Calculated properties

compound	symmetry	system	measured	functional	remark	result
Ga2Al3As5	C2	neutral Al vacancy (site 1 of 2), 40-atom cell	-	r²SCAN	-	calculated largest eigenvalue gap in the neighborhood of the Fermi level 1.281 eV; calculated HOMO-LUMO gap 0.073 eV
NbVB	I4/mmm	(100) surface, 9.9 Å film	-	SCAN+rVV10	-	electronic density of states near the Fermi level (within about 0.2 eV) 0.639 states/eV per atom
YAgPd6O8	#200	neutral interstitial palladium (Pd_i), 32-atom cell, μi = μi(pure element)	-	r²SCAN+D3(BJ)	-	defect formation enthalpy ΔHf 3.54 eV
Hf5TiC6	#164	neutral vacancy on the carbon sublattice (VC) (site 3 of 3), 36 atoms per supercell	-	PBEsol	-	electronic density of states near the Fermi level (within about 0.4 eV) 0.150 states/eV per atom
FeSi2	#123	tantalum-for-iron substitution (TaFe), substituted fraction x = 1/8	-	BEEF-vdW	-	electronic density of states near the Fermi level (within about 0.4 eV) 0.500 states/eV per atom
SrPdIn4	#11	-	-	PBEsol	-	electronic density of states near the Fermi level (within about 0.4 eV) 0.392 states/eV per atom
IrSn	#164	antimony-for-tin substitution (SbSn), substituted fraction x = 1/18	-	PBEsol	-	substitutional energy -0.13 eV
W2VReS8	#25	phosphorus-for-sulfur substitution (P_S) (site 4 of 4), substituted fraction x = 1/16	-	HSE06+D3(BJ)	-	calculated largest eigenvalue gap in the neighborhood of the Fermi level 0.527 eV; calculated HOMO-LUMO gap 0.000 eV
ThTlAuS3	Cmcm	-	-	r²SCAN	-	average electron effective mass 0.59 m₀
Ge6STe5	#6	neutral vacancy on the tellurium sublattice (VTe) (site 4 of 5), 24-atom cell, μi = μi(pure element)	-	r²SCAN	doubtful	defect formation enthalpy ΔHf 1.67 eV
GaAl3P3As	P3m1	(11-20) surface, 5.8 Å film	-	TM	-	CBM depth below vacuum 4.49 eV
BaGeAs	-	(11-20)-oriented film, roughly 9 Å in thickness, outermost As sites occupied by P	-	HSE06	-	electronic density of states near the Fermi level (within about 0.2 eV) 0.296 states/eV per atom
Sc3GeS2(11-20) surface	#164	5.6 Å thick film	-	LDA	-	electronic density of states near the Fermi level (within about 0.2 eV) 0.805 states/eV per atom
Co2Pt3	Fmmm	-	-	PBEsol	doubtful: it relaxed to a cell whose proportions differ from the given one's by over 8%	atomic volume 13.4 Å³/atom
Sc5RuPd4(110) surface	#123	4.6 Å thick film	-	r²SCAN+SOC	doubtful: it includes the strain energy of another functional's geometry	E_surf 1.42 J/m2
Sc3Ni3LiZn2Al3	#44	-	-	PBEsol	-	formation energy per atom -0.49 eV/atom
CsRbHCl(11-20) surface	#160	4.5 Å thick film	-	PBEsol+D3(BJ)	doubtful	calculated smallest valence-to-conduction band gap at the same k-point 3.699 eV
HfO2	#125	-	HfO2 (phase not stated): formation enthalpy = -1118 kJ/mol, or -3.862 eV/atom (298 K)	MACE-MPA-0 (machine-learned potential)	-	formation energy per atom -3.68 eV/atom
ordered Hf0.5Zr2.5In2	#123	-	-	HSE06	-	calculated E_gap 0.00 eV
W	-	-	-	HSE06	-	electronic density of states near the Fermi level (within about 0.4 eV) 0.338 states/eV per atom
Y2HfO5	Cmcm	(001) surface, 10.8 Å film	-	r²SCAN	-	CBM depth below vacuum 1.04 eV
SrYAgSSe2	#63	-	-	DD-r²SCANH	-	calculated E_gap 2.60 eV
MgHfBi	P4/nmm	(100) surface, 6.5 Å film	-	vdW-DF3-opt1	doubtful: it includes the strain energy of another functional's geometry	E_surf 1.21 J/m2
YLuF6	Fm-3m	-	-	r²SCAN	doubtful	hole conductivity effective mass (directional harmonic mean) 5.232 m₀